DFT results

crystal & space group & system & theory & remark & result \\
\hline
wurtzite-structure Al0.75Sc0.25N with 6.25% anion-site occupancy by oxygen and 2.08% charge-compensating metal-site vacancies & - & (0001) film, biaxial strain ε = -3%, one Al35Sc12N45O3 quasirandom cell, no domain walls & r2SCAN & the same calculation in r2SCAN+rVV10 missed its lab check & effective thin-film piezoelectric coefficient d33,f (substrate-clamped, along the surface normal) 3.93 pm/V \\
a-In-Zn-O (cation ratio In:Zn = 2:1) & - & O atom (of a hydroxyl; neighbours Zn at 1.96 Å (which has 4 O), In at 2.30 Å (5 O), In at 2.49 Å (7 O); H at 0.984 Å; 0.98 Å from the defect) at interstitial H (charge -1; as a hydroxyl; nearest metals In at 2.3 Å, Zn at 2.3 Å, In at 2.4 Å, In at 2.5 Å and In at 2.9 Å) & LAK ΔSCF on r2SCAN geometries & a learned potential made the glass; it may ionize in a larger cell; metals trap two of the electrons, and in HSE06 such forms are almost never as stable as charge +1; includes a lasting rearrangement of the glass; without the cell's charged background, about 0.2 eV higher per unit of positive charge & O 1s XPS binding energy shift vs. the mean over O atoms in the defect-free film 1.19 eV \\
cubic zinc selenide & - & tin-on-zinc substitution (Sn_{Zn}) & DD-RSH-CAM & a charge may not be stable & ε(2+/+) − E_v 1.61 eV; E_c − ε(2+/+) 1.47 eV; ε(+/0) − E_v 1.82 eV; donor ionization energy (+/0) 1.27 eV \\
amorphous InGaZnO4 (cooled at 3 K/ps) & - & Ga atom (bonded to 5 O; 3.50 Å from the defect) at an O vacancy (charge 0; the missing O was bonded to 1 In, 1 Ga and 2 Zn; nearest metals In at 1.5 Å, Ga at 1.8 Å, Zn at 2.2 Å, Zn at 2.7 Å and Ga at 3.5 Å) & r2SCAN & such values missed their lab check; a learned potential made the glass; includes a lasting rearrangement of the glass & ⁷¹Ga quadrupole coupling constant (C_Q) -10.9 MHz; EFG asymmetry parameter η 0.42 \\
amorphous mixed oxide of indium, gallium and zinc in the atomic proportions 2:2:1 & - & O atom (bonded to 2 In and 1 Zn; 3.54 Å from the defect) at interstitial H (charge +1; as a hydroxyl; nearest metals Ga at 2.5 Å, Zn at 2.6 Å, In at 2.8 Å, In at 2.8 Å and In at 3.0 Å) & r2SCAN & not checked against measurements; a learned potential made the glass; without the cell's charged background, about 0.2 eV higher per unit of positive charge; with the core hole its sign may differ & O 1s binding energy shift without final-state effects, relative to the O average in the defect-free film -0.61 eV; initial-state chemical shift of the O 1s XPS binding energy from the same atom's defect-free value 0.05 eV \\
hexagonal lanthanum oxide & P-3m1 & chromium-on-lanthanum substitution (Cr_{La}) & HSE06 & a charge may not be stable; this method missed its lab check on levels & zero-phonon line (ZPL) for hole capture at q = 0 2.84 eV; lattice reorganization energy λ (h⁺ capture, initial q = 0) 1.60 eV; mean phonon energy of the q → q + 1 hole-capture transition with q = 0 66 meV; lower bound on the electron–phonon coupling strength (Huang–Rhys S) for hole capture at defect charge 0 24.3; classical barrier height E_b for nonradiative h⁺ capture at q = 0 0.24 eV; luminescence band maximum for radiative capture of a hole by the defect with charge 0 1.24 eV \\
a 3-atom Co cluster on graphene & - & unreacted with the surface & PBEsol & the same calculation in r2SCAN+rVV10 missed its lab check & energy of the heaped or upright form less the flat-lying form -0.62 eV \\
bare W(110) & - & reaction HfCl4 → HfCl3* + Cl* at a full inhibitor layer of benzenethiol (bound by PhSH → C6H5* + S* + ½ H2; 2.0 per nm²), less one molecule per cell,, 1.48 nm² cell & optB88-vdW//r2SCAN+rVV10 & not checked against measurements & transition-state energy relative to the separated reactants -2.16 eV; surface reaction barrier starting from the adsorbed state 0.22 eV; ΔE_TS, inhibited minus uninhibited surface, each at its best site 0.28 eV; reaction energy to the adsorbed products, relative to the separated reactants -2.61 eV \\
bare TiN(100) surface & - & reaction Mo(PhEt)2 → C16H19Mo* + H* (by C-H scission, on the surface's metal atoms; Mo(PhEt)2 = bis(ethylbenzene)molybdenum) at a full inhibitor layer of butanal (bound by butanal → C4H7O* + ½ H2; 5.6 per nm²), less one molecule per cell,, 1.78 nm² surface unit cell, gas-phase pressure of 10 Pa & transition-state theory on r2SCAN+rVV10 & not checked against measurements; from a constrained structure, not a true saddle; the final products' energy is unknown; with estimated vibrations & log₁₀ of the net reaction rate per surface site (s⁻¹) at 150 °C, side reactions ignored -19.5; log₁₀ of the net reaction rate per surface site (s⁻¹) at 250 °C, side reactions ignored -16.1; log₁₀ of the net reaction rate per surface site (s⁻¹) at 350 °C, side reactions ignored -13.8 \\
bare AlN(10-10) surface & - & reaction Hf(NMe2)4 → Hf(NMe2)3* + NMe2* (dissociative adsorption), lateral cell area of 0.93 nm² & rev-vdW-DF2//r2SCAN+rVV10 & r2SCAN+rVV10 missed its lab check on barriers; a barrierless path may exist; a higher saddle may lie on the way; a lower path may exist; crowded by its periodic images; the saddle covers only a later part of the step & activation barrier from the start of the path 0.21 eV; transition-state energy relative to the separated reactants -4.59 eV; activation energy for the back reaction 0.20 eV \\
ordered Ga0.125Al0.875N & Cm & tungsten interstitial defect (W_{i}), alloy with an ordered atomic arrangement & DD-RSH-CAM & a lower state may be missing; spin-orbit coupling matters here, and is left out; less sure for a partly filled d or f shell; a charge may not be stable; this method missed its lab check & ε(0/2-) − E_v 5.75 eV; E_c − ε(0/2-) 0.24 eV \\
Pd3B & Pnma & r2SCAN structure, axes c < a < b & LAK + Boltzmann transport with a constant mean free path & the same calculation in r2SCAN missed its lab check & apparent carrier density 1/(e·abs(⟨R_H⟩)) at 295 K 4.83 ×10²² cm⁻³; 295 K Hall mobility per nm of MFP 0.991 cm² V⁻¹ s⁻¹ \\
gas-phase DEA channel SiH2(NSi2H6) + e⁻ → SiH2⁻ + NSi2H6 & - & - & PBE0-D3(BJ)//ωB97X-D3(BJ) & not checked against measurements & thermochemical threshold E_th(0 K) 2.57 eV \\
dissociation of cyclo[CH2CH2CH2CH2CH2CH2CH2CH]* into cyclo[CH2CH2CH2CH2CH2CH2CHCH]* and H* on the Al-terminated (001) slab of θ-CuAl2 & - & - & r2SCAN+rVV10//rev-vdW-DF2 & not checked against measurements & reaction energy relative to isolated adsorbed species, without coadsorbate interactions 0.10 eV \\
gas-phase reaction Rh(EtCp)(CO)2 → Rh(CO)2 + EtCp & - & - & a collision-limit estimate on CCSD(T)//PBE0-D3(BJ) with Lindemann falloff & not checked against measurements & decadic logarithm of the maximum rate coefficient in s⁻¹ at 300 °C in 100 Pa of N2 -15.2 \\
cubic boron arsenide & - & antimony-on-boron substitution (Sb_{B}), charge 0, atom: Sb with 4 As at 2.51 to 2.66 Å, part of the defect & r2SCAN ΔSCF & such values missed their lab check, which had only other elements & ΔE_B(Sb 3d) relative to Sb_B (q = +2) -1.88 eV; Sb 3d BE shift due to initial-state effects, relative to the Sb-on-B defect at q = +2 -1.83 eV; final-state component of the Sb 3d CLS (vs. Sb_B with q = +2) -0.05 eV \\
amorphous SiO2 presenting 1.4 free OH per nm² & - & ligand transfer O* + SO2Cl2 → O-SO2Cl* + Cl*, which hands Cl to a top Si atom (originally bonded to 4 O), A = 1.45 nm² per surface cell & ωB97M-V//r2SCAN+rVV10 with a CCSD(T) cluster correction & not checked against measurements; one patch of a glass that a learned potential made; the site is in a strained three-membered ring; the surface is metastable, as it has a lower form & E_ads of the reactant prior to reaction (more negative = stronger binding) -0.68 eV; reaction energy from the separated reactants to the product -1.57 eV \\
gas-phase DEA channel CF3CHFCF3 + e⁻ → CF3CHF⁻ + CF3 & - & parent molecule: 1,1,1,2,3,3,3-heptafluoropropane & B2GP-PLYP-D3(BJ)//ωB97X-D3(BJ) & not checked against measurements & thermochemical threshold E_th(0 K) 2.43 eV \\
the gas-phase dissociative electron attachment e⁻ + Se(iPr)2 → Se(iPr)⁻ + iPr & - & - & ωB97M-V//ωB97X-D3(BJ) & not checked against measurements & thermochemical threshold E_th(0 K) 0.69 eV \\
Y-doped m-ZrO2 (P21/c), 6.25 cat% Y, with 1.56% compensating O vacancies & - & ε_xx = ε_yy = -1% referred to the polar phase's (001) plane, this phase's own lowest-energy orientation, one SQS realization, Zr30Y2O63 & HSE06 on r2SCAN+rVV10 geometries & not checked against measurements & calculated band gap (counting any defect levels) 5.2 eV \\
bare CoSi2(111) slab with a Si-Co-Si top trilayer & - & HfCl4 adsorbed, slab cell with a surface area of 1.10 nm² & rev-vdW-DF2//r2SCAN+rVV10 & not checked against measurements & molecular ΔE_ads (negative for binding) -0.79 eV \\
NiCl2(10-14) facet & - & reaction Ni* + 2 Cl* + TMEDA(g) → Ni vacancy + NiCl2(TMEDA)(g) (TMEDA = tetramethylethylenediamine) at a top Ni atom (originally bonded to 5 Cl), A = 1.44 nm² per surface cell & RPBE//r2SCAN+rVV10 & not checked against measurements & net reaction energy per atom removed 0.11 eV \\
HI adsorbed on Ru(0001) precovered with 5.9 I per nm² & - & 1.02 nm² cell & RPBE//rev-vdW-DF2 & the same calculation in rev-vdW-DF2 missed its lab check on clean surfaces; an adsorbed state may be short-lived & change in adsorption energy relative to the clean surface (positive = weaker binding) 0.34 eV \\
SiO2 on Si(001) under 1.5% biaxial tension & - & mean line of the regular Si atoms inside the amorphous SiO2 in a stack & r2SCAN ΔSCF on HSE06 geometries & one small model of the interface; the frozen core made Si's shifts 12% too large in test molecules; includes this model's interface dipole & E_B − ⟨E_B⟩ for Si 2p (average taken inside the Si layer) 4.31 eV \\